DFT results

Calculations on the neutral nickel vacancy (V<sub>Ni</sub>) (next to 12 Ni) in CrNi<sub>3</sub> (space group #123) (supercell of 36 atoms) with vdW-DF3-opt2 yield a density of states within about 0.4 eV of the Fermi level of 1.488 states/eV per atom.